Simulation summary

| formula | space group | system | functional | result |
|---|---|---|---|---|
| GaAs | F4̄3m | substitutional Fe on the Ga site at the Ga-core 30° Shockley partial, Burgers vector 1/6⟨112⟩, line along ⟨110⟩, glide plane (111), core structure: glide set, with its core atoms paired along the line, one defect per 16.0 Å of line | r2SCAN | nearest-neighbor distance of Fe at the dislocation core, charge state +1 2.37 Å; Loewdin partial charge of the iron atom at the dislocation core, for overall defect charge +1 0.92 e; m_Hirshfeld(Fe) at the dislocation core, q = +1 3.38 μ_B; core-centre distance of the minimum-energy site, charge +1 0.7 Å; percentage excess in Voronoi volume, in the pristine core, at its preferred site in charge state +1 -1.0 % |
| Si | Fd3̄m | interstitial Fe at the perfect screw dislocation, Burgers vector 1/2⟨110⟩, line along ⟨110⟩, core structure: glide set, reconstructed with a double period, one defect per 15.4 Å of line | r2SCAN | shortest interatomic distance from Fe in the bulk crystal (charge state +1) 2.41 Å; Lowdin charge of Fe, bulk defect in charge state +1 0.77 e; Hirshfeld moment on the Fe atom in the bulk crystal (q = +1) 2.46 μ_B |